DFT results

crystal, symmetry, case, theory, remark, result
tetragonal Os2Al3, #139, V_OsV_Al, PBEsol + transition-state theory with r2SCAN vibrations, "the same calculation in r2SCAN missed its lab check on diffusion in compounds; a lower path may exist; uses lower magnetic states in which it wasn't relaxed; an unusually small prefactor, for which the harmonic approximation is untested", "log10(D_defect,c / cm² s⁻¹) at 300 °C -35.8"
elementary step CHCCHCHCO* + * → CCHCHCO* + CH* on Mo(110), -, -, RPBE//rev-vdW-DF2, -, reaction barrier measured from the adsorbed reactant 0.81 eV